First-principles data

compound	space group	case	method	result
Li3Cu4NbO8	C2/m, monoclinic	uniaxially strained by +2.4% along [001]	MACE-MPA-0 (machine-learned potential)	energy relative to the unstrained cell 2.459 meV/atom; uniaxial stress, positive in tension 3.151 GPa
LiGaTe2	R3m	-	PBEsol	formation energy -0.49 eV per atom